Simulation summary

When CaSiF6 (tetragonal) is measured, the formation enthalpy is -2824 kJ/mol, or -3.659 eV/atom (298.15 K).
Task: estimate the DFT-HSE06 result for CaSiF6 (Fm-3m, #225).
Answer: enthalpy of formation -3.67 eV/atom